Simulation summary

compound; space group; system; method; remark; net moment [μB/atom]
Pt-Ni compound PtNi₃; I4/mmm, No. 139; (100) facet, thickness t = 3.6 Å; r²SCAN; -; 0.74
NpS; Fm-3m; -; OFR2; -; 1.85
rubidium cadmium nickel fluoride Rb₂CdNiF₆; Fm3̄m, No. 225; -; PBEsol; not the ground state; 0.20
Co-Pt-Ni compound CoPt₂Ni₃; Cm, No. 8; (010) facet, thickness t = 5.3 Å; PBEsol; doubtful: the cells may differ in a second way, such as a distortion that only some of them made, so their differences needn't come from the stated change; 0.80